Simulation summary

According to DD-RSH-CAM, substitutional vanadium on the zinc site in ordered Mg0.5Zn0.5Se (P-4m2) (ordered alloy) (remark: this method missed its lab check) has a highest stable defect charge state of 1 e and a lowest stable net charge of 0.00 e.
According to HSE06 on r²SCAN geometries, an O atom (bonded to 1 In, 1 Ga and 2 Zn; 3.32 Å from the defect) at an O vacancy holding one H (charge +1; as H on metal; the missing O was bonded to 1 In and 2 Zn; nearest metals Zn at 1.9 Å, Zn at 2.0 Å, In at 2.1 Å, In at 3.3 Å and Ga at 3.4 Å) in amorphous multicomponent oxide with In, Ga and Zn cations in a mole ratio of 3:1:2 (remark: such values missed their lab check; a learned potential made the glass) has an oxygen-17 quadrupolar coupling C_Q of 1.76 MHz.
According to RPBE, an isolated Ta adatom on Au(111) under 1.5% biaxial tensile strain (remark: the same calculation in r2SCAN+rVV10 missed its lab check on metal adatoms; the adatom is metastable, as it's lower once it enters or rearranges the surface) has an E_b of the adatom relative to the free atom (negative = bound) of -4.029 eV.
At the HSE06 ΔSCF on r²SCAN geometries level, a phosphorus substitutional paired with a tin substitutional in Ge (at the measured lattice, charge +1, atom: Ge with 1 P at 2.41 Å and 3 Ge at 2.45 to 2.47 Å, 2.4 Å from the defect) (remark: such values missed their lab check; one k-point can split like atoms by about 0.3 eV) shows a Ge 2p core-electron binding energy shift (ΔCEBE) relative to the pristine lattice of 0.62 eV.
According to optB88-vdW//rev-vdW-DF2, the reaction Ni(CH2CHCH2)(Cp)* → Ni(Cp)* + CH2CHCH2* on Si-terminated NiSi2(111) precovered with 5.2 CH3 per nm² (1.15 nm² cell) (remark: the same calculation in rev-vdW-DF2 missed its lab check on clean surfaces' barriers; DFT didn't follow the whole path) has an E_TS − E_IS, with the adsorbed reactant as initial state of 0.50 eV, an E_TS relative to the gas-phase reactant of -0.40 eV and a transition-state energy relative to that on the clean surface, both referenced to the gas phase of 1.19 eV.
At the HSE06 level, substitutional bismuth on the gallium site in GaAs (lowest-energy configuration for each charge state) shows a (1+/2+) double donor level above the valence band of 0.30 eV, a dε(+2/+1)/dP, referenced to the VBM of 6 meV/GPa and a pressure derivative of the (+2/+1) level depth below the conduction-band minimum of 111 meV/GPa.
According to PBEsol on HSE06 geometries, C on O's site next to Cl on O's site in monoclinic ZrO2 (P21/c) (charge -2, spin 1/2, on the O site with 4 Zr at a mean 2.21 Å and the O site with 3 Zr at a mean 2.09 Å, about C1 symmetry, nucleus: Zr with 6 O at 2.11 to 2.28 Å and 1 Cl at 2.41 Å, with the most spin) (remark: hardly checked against measurements for such a metal; the orbital term is left out, and may be large; the isotropic part lacks core polarization) has an axial hyperfine parameter b of ⁹¹Zr (defined by A∥ = a + 2b) of -8.81 MHz.
According to ωB97M-V//ωB97X-D3(BJ), the pre-reaction complex of the gas-phase protolysis Ti(CH3O)3Cl + CH3OH → Ti(CH3O)4 + HCl (multiplicity = 1) (remark: not checked against measurements) has an enthalpy at 298 K with respect to the infinitely separated reactants of -44.4 kJ/mol.
At the r²SCAN+rVV10//rev-vdW-DF2 level, CH2CH2I(ads) → CH2CHI(ads) + H(ads) on the Pt(111) surface (remark: the same calculation in rev-vdW-DF2 missed its lab check) shows an E_TS − E_IS, with the adsorbed reactant as initial state of 0.94 eV.
According to r²SCAN molecular dynamics, the recoil ejection of HfBr from the surface of m-HfO2(-111) surface, modified from bare by replacing O with 2 Br (0.8 nm⁻²) (20.61 eV recoil along the outward surface normal applied to HfBr as a unit, bridging ligands included, 6 Hf-O and 1 Br-Hf surface bonds, Hf 2.67 Å beneath the topmost atom, 1.31 nm² supercell, T = 0 K, single MD trajectory) has an outgoing polar angle θ_out of HfBrO2 at the point of escape of 16 degrees, a translational kinetic energy of HfBrO2 parallel to the surface at the moment of escape of 0.26 eV, a KE_rot + KE_vib of HfBrO2 as it clears the surface of 1.48 eV, a lattice kinetic energy as the departing HfBrO2 clears the slab of 2.45 eV and a maximum slab-atom displacement d_max as the HfBrO2 clears the surface of 1.42 Å.
At the transition-state theory on r²SCAN+rVV10 level, the reaction O-H* + AlMe3 → O-AlMe2* + CH4 (first ligand exchange) on α-quartz SiO2(0001) with 9.7 geminal silanols per nm² (1.44 nm² cell) (remark: this method missed its lab check on barriers) shows a log10(k/s⁻¹) from the adsorbed state at 400 °C of 8.6.
At the HSE06 level, substitutional gold on the silicon site in Si2CN4 (Aea2) (remark: this charge state isn't settled) shows an Au–C nearest-neighbour bond length for charge +2 of 1.97 Å, an Au off-site displacement, q = +2 of 1.11 Å, an Au–C nearest-neighbour bond length for charge +1 of 1.88 Å, an Au off-site displacement, q = +1 of 1.26 Å, an Au–N nearest-neighbour bond length for charge 0 of 1.99 Å and an Au off-site displacement, q = 0 of 0.55 Å.